r2SCAN run on cubic Laves phase ZrMo₂, Nb incorporated on the Zr sublattice, 1 in 8 finished: density of states within about 0.4 eV of the Fermi energy = 0.559 states/eV per atom
r2SCAN+rVV10 run on Ta₂NbAl₉ (I4/mmm) finished: density of states within about 0.4 eV of the Fermi energy = 0.158 states/eV per atom
r2SCAN-L run on La2ScIr4Sb3 (C222), Ag substituting for Ir (site 1 of 3), 1 in 12 finished: density of states within about 0.4 eV of the Fermi energy = 0.629 states/eV per atom
LDA run on NiGeP₃ (Cc), neutral Ni vacancy defect, 30-atom cell finished: density of states within about 0.4 eV of the Fermi energy = 0.277 states/eV per atom
HSE06 run on hexagonal C40 TiSi₂, Ta incorporated on the Ti sublattice, 11.1% Ta finished: density of states within about 0.4 eV of the Fermi energy = 0.292 states/eV per atom
HSE06 run on LaPd₉In₂ (P4/mmm), Mg incorporated on the In sublattice, 1 in 4 finished: density of states within about 0.4 eV of the Fermi energy = 0.430 states/eV per atom
r2SCAN run on AuCu₂NiSn₂ (C2/m) finished: density of states within about 0.4 eV of the Fermi energy = 0.339 states/eV per atom
BEEF-vdW run on WNi₉Sn₂ (P4/mmm), Zn incorporated on the Sn sublattice, 1 in 8 finished: density of states within about 0.4 eV of the Fermi energy = 0.737 states/eV per atom
PBEsol run on Pd₃Ni (I4/mmm), Fe incorporated on the Ni sublattice, 1 in 8 finished: density of states within about 0.4 eV of the Fermi energy = 1.438 states/eV per atom, spin polarisation in the vicinity of the Fermi level = -38.31 %, net spin magnetisation per cell = 15.39 Bohr magnetons, max. atomic spin moment ms = 3.273 Bohr magnetons
r2SCAN run on InAl₃N₃As (Pm) finished: density of states within about 0.4 eV of the Fermi energy = 0.042 states/eV per atom
r2SCAN+rVV10 run on IrRh₄ (R3̄m), Ag incorporated on the Rh sublattice (next to 3 Ir and 9 Rh), 1 in 28 finished: density of states within about 0.4 eV of the Fermi energy = 1.245 states/eV per atom
r2SCAN run on La2IrIn8 (Cmmm), Zr substituting for La, 1 in 6 finished: density of states within about 0.4 eV of the Fermi energy = 0.373 states/eV per atom
HSE06 run on CeY₃Rh₄P₄ (C2) finished: density of states within about 0.4 eV of the Fermi energy = 0.411 states/eV per atom, ΔH_mix relative to YRhP (I41md) and CeRhP (I41md) = -1.413 meV/atom
optPBE-vdW run on Nb₃Ru₄Ga (R3̄m) finished: density of states within about 0.4 eV of the Fermi energy = 0.898 states/eV per atom
BEEF-vdW run on ZrNbGa (I4/mmm) finished: density of states within about 0.4 eV of the Fermi energy = 0.800 states/eV per atom
HISS run on V₄AuCuC₂ (P6̄m2) finished: density of states within about 0.4 eV of the Fermi energy = 0.488 states/eV per atom
HISS run on V₅Al₄ (I4/mmm), Ta incorporated on the vanadium sublattice (next to 6 Al and 6 V), 1 in 15 finished: density of states within about 0.4 eV of the Fermi energy = 0.352 states/eV per atom
SCAN run on TiIrGe (P6̄2c) finished: density of states within about 0.4 eV of the Fermi energy = 0.377 states/eV per atom
HSE06 run on Ag₇Al (P4/mmm), neutral Ag vacancy defect (site 3 of 4), 32-atom cell (remark: doubtful) finished: density of states within about 0.4 eV of the Fermi energy = 0.266 states/eV per atom
r2SCAN run on A15 Ta₃Au, Cu incorporated on the Au sublattice, 1 in 8 finished: density of states within about 0.4 eV of the Fermi energy = 1.022 states/eV per atom
HSE06 run on Ti₅Hf₂C₂N₅ (C2/m), neutral Ti vacancy defect (site 2 of 3), 42-atom cell finished: density of states within about 0.4 eV of the Fermi energy = 0.215 states/eV per atom
HSE06 run on W₃P (I4̄2m), Se incorporated on the P sublattice, 12.5% Se finished: density of states within about 0.4 eV of the Fermi energy = 0.488 states/eV per atom
HSE06 run on V₆PtGa (Pm3̄), Sn incorporated on the Ga sublattice, 1 in 4 finished: density of states within about 0.4 eV of the Fermi energy = 0.692 states/eV per atom
r2SCAN run on Sr₃Pd₄Sb₄ (Immm), neutral Sb vacancy defect (5-fold site), 33-atom cell finished: density of states within about 0.4 eV of the Fermi energy = 0.466 states/eV per atom
HSE06 run on TiNi₃Si₈ (R3̄m), Co incorporated on the Ni sublattice (site 2 of 2), 1 in 12 finished: density of states within about 0.4 eV of the Fermi energy = 0.260 states/eV per atom
HSE06 run on NiGa5 (I4/mcm), Mn substituting for Ni, 1 in 4 (remark: doubtful) finished: density of states within about 0.4 eV of the Fermi energy = 0.276 states/eV per atom
rev-vdW-DF2 run on ordered ZrBr₀.₅Cl₂.₅ (Amm2), Se incorporated on the Cl sublattice (site 1 of 3), 1 in 20 finished: density of states within about 0.4 eV of the Fermi energy = 0.305 states/eV per atom
BEEF-vdW run on IrRh₄Al₅ (P4/mmm), neutral H interstitial, 40-atom cell finished: density of states within about 0.4 eV of the Fermi energy = 0.356 states/eV per atom
r2SCAN run on Zr₄InN₃ (P6₃/mmc), neutral interstitial In, 48-atom cell finished: density of states within about 0.4 eV of the Fermi energy = 0.314 states/eV per atom
r2SCAN run on Zr4NiGe (I422) finished: density of states within about 0.4 eV of the Fermi energy = 1.055 states/eV per atom
HSE06 run on Zr₄CoNi (I422), neutral Zr vacancy defect, 24-atom cell finished: density of states within about 0.4 eV of the Fermi energy = 0.842 states/eV per atom
HISS run on ScPd₂Ga (Fm3̄m), Pb incorporated on the Ga sublattice, 12.5% Pb finished: density of states within about 0.4 eV of the Fermi energy = 0.355 states/eV per atom